{"compound": "InAlP2:C (P-4m2, [C] = 6.8×10²⁰ cm⁻³, 6.25% of Al sites)", "system": "ordered alloy, periodic array of neutral dopants, at the undoped r2SCAN lattice, a competing form, site symmetry -42m", "method": "DFT (r2SCAN)", "remark": "not checked against measurements", "energy relative to the preferred form with site symmetry m [eV]": 0.24, "avg. NN bond length at the C atom [Å]": 2.039, "shift of C away from its nominal lattice site [Å]": 0.00, "total spin moment per impurity [μ_B]": 0.82}